Calculations on the etch step (*Ge)GeBr3 → *GeBr + GeBr2(g) (GeBr2 leaving; once the site has reacted with 2 HBr) on (2×1) Ge(100) with one hydrogen atom chemisorbed on each atom of the surface dimers (lateral cell size: 1.28 nm²) with r2SCAN+rVV10 (remark: may include the relief of strain in an etched pit) yield a d(Ge–Br) of the new bond in the product of 2.40 Å.